DFT results

At the PET-MAD-S 1.6+D3(BJ) (machine-learned potential) level, Sb4S3Se3 [Pm] shows a lowest optical phonon at the zone centre (negative if imaginary) of 22.11 cm⁻¹. At the LDA level, the (001) surface plane of rock-salt lanthanum monotelluride (film thickness 16.2 Å) (remark: doubtful: it includes the strain energy of another functional's geometry) shows a surface energy of 0.56 J/m2. According to LDA, the (11-20) surface plane of CoAuSi4 [R-3m] (film thickness 3.9 Å) (remark: doubtful: it includes the strain energy of another functional's geometry) has a surface energy of 1.41 J/m2. At the PBEsol level, the (11-20) surface plane of Hg5SSe4 [R3m] (film thickness 6.5 Å) shows a mean distance to the nearest neighbour of 2.576 Å, a distance between the film's outermost nuclei of 4.713 Å and a shortest distance between two atoms of 2.476 Å. At the PBE level, ScNb2VB4 [Amm2] shows a lowest optical phonon at the zone centre (negative if imaginary) of 209.8 cm⁻¹. According to optB88-vdW, a film, in (001) orientation, of CoRu (thickness ≈ 12 Å, Mn substituted for the outermost Ru) has a density of states within about 0.2 eV of the Fermi level of 1.446 states/eV per atom, a spin polarisation near the Fermi level of -0.31 % and a largest spin moment on one atom of 3.252 μB. According to r2SCAN, the Te_As defect (next to 4 In) in In5AlP4As2 [P3m1] (1-in-8 replacement) has a lattice constant a of 4.190 Å, a lattice constant c of 20.60 Å, a mean distance from the doped site to its 4 nearest neighbours of 2.856 Å and a change in volume per atom of 1.648 %. At the revPBE level, the V_Al^{×} defect in ScInAlN3 [P3m1] (24-atom simulation cell) (remark: doubtful: the moment doesn't fit the electron count, so bands are partly filled on this k-mesh) shows a net spin moment of the cell of 1.542 μB and a largest spin moment on one atom of 0.383 μB. According to HSE06@PBE, the (0001) surface plane of alpha-gallia (film thickness 9.0 Å) has a computed smallest direct gap of 4.674 eV. Measurements on bulk Ga2O3 (α (corundum), R-3c) find a smallest direct gap of 5.3 eV. According to r2SCAN, the Al_Ge defect (site 4 of 5) in SiGe7 [Amm2] (1-in-28 replacement) has a substitution energy of 0.17 eV. At the r2SCAN level, the Mo_Hf defect in HfZrCN [P3m1] (1-in-9 replacement) shows a density of states within about 0.4 eV of the Fermi level of 0.285 states/eV per atom. At the PBE+D3 level, the (11-20) surface plane of Ga2AlP2Sb [P3m1] (film thickness 8.0 Å) shows an electron affinity of 3.97 eV. According to PBE, La6PbSn [P4/mmm] has an elastic constant C33 of 61.49 GPa and an elastic constant C44 of 27.80 GPa. According to PBEsol, the (0001) surface plane of 4H-germanium (slab thickness 6.6 Å, H-passivated) has an electron affinity of 3.89 eV. At the PBEsol level, the (110) surface of half-Heusler MgPtSb [F-43m] (6.7 Å film) (remark: doubtful: it includes the strain energy of another functional's geometry) shows a surface energy of 1.15 J/m2. At the r2SCAN level, ScRu2 [P63/mmc] shows a density of states within about 0.4 eV of the Fermi level of 0.965 states/eV per atom. At the PBEsol level, the Ge_Al defect (site 2 of 2) in ScGaAl2O6 [R3] (1-in-8 replacement) shows a lattice constant a of 5.024 Å, a lattice constant c of 13.38 Å, a mean distance from the doped site to its 6 nearest neighbours of 2.057 Å and a change in volume per atom of 1.701 %. According to HSE06@PBE, a sheet of Ga2TeSe [P3m1] (4 layers) has an ionization energy of 5.01 eV. According to PBE, Ta3SeS3 [Cm] has a density of 9.318 g/cm³, a mean distance to the nearest neighbour of 2.501 Å, a lattice constant a of 13.83 Å, a lattice constant b of 3.296 Å, a lattice constant c of 6.180 Å and a β of the conventional cell of 114.7 °. At the rSCAN level, the (10-10) surface plane of wurtzite cadmium selenide (film thickness 3.7 Å) (remark: doubtful: it includes the strain energy of another functional's geometry) shows a surface energy of 0.27 J/m2. According to MS2, a neutral As vacancy (site 1 of 2) in Al4PSbAs2 [I-4] (32-atom cell) has a computed widest gap near the Fermi level of 0.423 eV and a computed gap between filled and empty levels of 0.000 eV. At the HSE06 level, the (11-20) surface of Al5P3As2 [R3m] (7.9 Å film) shows a computed band gap of 1.99 eV. At the PBEsol level, the (110) surface plane of AgSe [F-43m] (film thickness 10.3 Å) shows a mean distance to the nearest neighbour of 2.508 Å, a distance between the film's outermost nuclei of 8.674 Å and a shortest distance between two atoms of 2.497 Å. At the PBE+D4 level, fcc gold shows a density of states within about 0.2 eV of the Fermi level of 0.288 states/eV per atom and a mean Fermi velocity of 13.24 10⁵ m/s.